DFT results

compound; space group; functional; remark; mixing enthalpy with respect to R3 Sc2BiAlO6 and R3 Ti2BiAlO6 [meV per atom]
ScTiBiAlO6; R3; GGA-PBEsol; doubtful: the cell and its end members may not have kept one structure; 14.00